Calculated properties

compound & space group & case & method & remark & result \\
\hline
interstitial O near the orthorhombic Hf0.5Zr0.5O2(100)/amorphous Al2O3 interface & - & site in a-Al2O3 at 4.4 Å from interface no. 1, coordinated by 3 Al in the 0 state and by 3 Al in the -2 state & HSE & one site in one model; a charge may be bound only by the small cell; its depth differs with its charge & net magnetic moment (spin only) in charge state -1 1 μB; shortest bond length of the O atom, to Al, charge state -1 1.744 angstrom; IAO charge of the O atom, charge state -1 -0.91 e; largest atomic Hirshfeld spin population, on O, charge state -1 0.54 μB \\
PbZrO3 & Pbam & Ag in an interstitial position & r²SCAN & this charge state isn't settled & Ag–O nearest-neighbour bond length for charge -3 2.38 angstrom; Ag–O nearest-neighbour bond length for charge -5 2.37 angstrom \\
clean GaAs(111)B-2×2 & - & reaction SiH4(g) → SiH3* + H* (dissociative adsorption) at two atoms of one trimer (bare As and bare As), 1.66 nm² cell & ωB97M-V//r²SCAN+rVV10 & r2SCAN+rVV10 missed its lab check on barriers; a lower path may exist & activation energy from the adsorbed state 2.36 eV; apparent activation energy (TS relative to the separated reactants) 2.05 eV; overall reaction barrier, maximum energy rise from any state to a subsequent state 2.36 eV \\
clean Al(111) & - & ordered monolayer of the carboxylic acid C7HF5O2 (R-COOH → RCOO* + ½ H2, R = pentafluorophenyl), Γ = 3.63 molecules nm⁻², 2/cell & r²SCAN+rVV10 on rev-vdW-DF2 geometries & not checked against measurements & surface work function prior to functionalisation 4.16 eV \\
In-Ga-O in the amorphous phase (In:Ga at. ratio 2:1) & - & O atom (neighbours Ga at 1.85 Å (which has 5 O), Ga at 1.96 Å (5 O), In at 2.08 Å (5 O)), defect-free, melt-quenched sample 5, broadened by 1 eV, energy scale aligned to the experimental peak of ZnO & r²SCAN with a full core hole & not checked against measurements; a learned potential made the glass & O K-edge XANES peak height (absolute cross section, peak 1 of 2) 1.23 Mb; peak absorption cross section at the oxygen K edge (2nd peak out of 2) 0.66 Mb \\
interfacial Ta at coincident Ru(0001)/w-AlN(000-1) (N-terminated) & - & substitutional at the Ru site under greatest compression, 0.76 nm² per solute, 4:3 supercell matching, rotation 30°, in-plane strain in AlN of 0.5% and 0.5% & r²SCAN & not checked against measurements; an idealized interface, with no sites tried inside the AlN & E_seg relative to a substitutional site in bulk Ru (negative if bound) -0.13 eV \\
hexagonal La2O3 & P-3m1 & Al on La's site next to Al on La's site, charge +1, spin 1/2, about C1 symmetry, nucleus: La with 7 O at 2.35 to 2.81 Å, 2.81 Å from the atom with the most spin, mean of 2 alike & HSE & - & integrated spin magnetization in the atom's Voronoi volume -0.005 electrons; site-projected net spin of p character (PAW sphere) -0.001 electrons; d-projected spin magnetization within the atom's PAW sphere -0.002 electrons \\
ordered ZnSe0.25S0.75 & P-43m & Ru-on-Zn substitution, chemically ordered alloy & HSE & less sure for a partly filled d or f shell; the host's gap may be too narrow & (2+/+) CTL above the VBM 0.48 eV; (2+/+) CTL below the CBM 2.56 eV; (+/0) CTL above the VBM 1.11 eV; (+/0) CTL below the CBM 1.93 eV; (0/-) CTL above the VBM 2.06 eV; (0/-) CTL below the CBM 0.97 eV \\